Simulation summary

[N12] CdGePAs (Cc), (010) surface, t_film = 12.4 Å: conduction band minimum below the vacuum level = 4.0 eV
[DFT (PBEsol)] ordered LaIn0.5Ga0.5 (P4/mmm), Zn_Ga center, 1 out of 8: DOS within ~0.4 eV of EF = 0.732 states/eV per atom